First-principles data

We ran r2SCAN on stannite Cu$_2$HgSnSe$_4$ and found that its highest zone-centre vibration of the computed cell is 228.8 cm⁻¹.
When chalcopyrite MgSnAs$_2$ is calculated with PET-OMat-S (machine-learned potential), the highest zone-centre vibration of the computed cell is 273.3 cm⁻¹.
We ran r2SCAN on monoclinic Ag2 C1 S3 [P2$_1$/m, No. 11] and found that its highest zone-centre vibration of the computed cell is 919.4 cm⁻¹.
We ran PET-OMat-S (machine-learned potential) on monoclinic ordered ZnHf$_{0.5}$Ti$_{0.5}$N$_2$ [P2/m, No. 10] and found that its highest zone-centre vibration of the computed cell is 656.5 cm⁻¹.
We ran r2SCAN on cubic Ca2 O6 Sn1 Ti1 [Fm$\bar{3}$m, No. 225] and found that its highest zone-centre vibration of the computed cell is 889.4 cm⁻¹.
We ran rVV10 on monoclinic niobium dioxide fluoride [Cc, No. 9] and found that its highest zone-centre vibration of the computed cell is 950.2 cm⁻¹.
When ZrB [Cmcm] is calculated with MACE-MPA-0 (machine-learned potential), the highest zone-centre vibration of the computed cell is 485.1 cm⁻¹.
We ran vdW-DF on tetragonal Cl1 I2 In1 Mg1 [P4/mmm, No. 123] and found that its highest zone-centre vibration of the computed cell is 321.1 cm⁻¹.